Calculated properties

Q: What does DFT-r2SCAN give for Ir (fcc) sigma-3 (112)[1-10] symmetric tilt grain boundary containing Ge (one solute atom per 0.72 nm²) (remark: not checked against measurements)?
A: The free-surface segregation energy from a substitutional site in bulk Ir (negative if bound) (solute left where the cleavage finds it) is -2.25 eV.